First-principles data

Compound  Symmetry  System  Method  a-axis lattice thermal conductivity of a single 100 nm grain [W/(m·K)]  Lattice thermal conductivity κL of an individual 100 nm crystallite along the b axis [W/(m·K)]  Lattice thermal conductivity along the c axis within a single 100 nm grain [W/(m·K)]
Na2Zn2Si2O7  Ama2  at 300 K  r2SCAN  1.9  1.7  2.3